DFT results

[r2SCAN] monoclinic hafnium oxide, Pd_Hf defect, net magnetization 0 μB (q = -2), 1 μB (q = -3) (remark: the host also self-traps holes; such energies were too low in their lab check): vertical luminescence energy for valence-band hole capture, initial defect charge -3 = 2.49 eV